Simulation summary

compound & symmetry & case & theory & remark & lattice thermal conductivity at 300 K (free paths limited by boundaries to 20 nm) [W/(m K)] & lattice thermal conductivity at 300 K (free paths limited by boundaries to 100 nm) [W/(m K)] & lattice thermal conductivity at 300 K (free paths limited by boundaries to 1000 nm) [W/(m K)] \\
\hline
zinc blende gallium arsenide & No. 216 & sulfur on the arsenic site ($\mathrm{S_{As}}$), defects of charge +1 at 1 × 10²⁰ cm⁻³, no scattering by free electrons or holes & PBEsol (partly with r2SCAN force constants) + T-matrix and Boltzmann transport & the same calculation in r2SCAN missed its lab check on dopants that give free carriers; the defect's scattering is probably a little low & 5.66 & 12.0 & 22.2 \\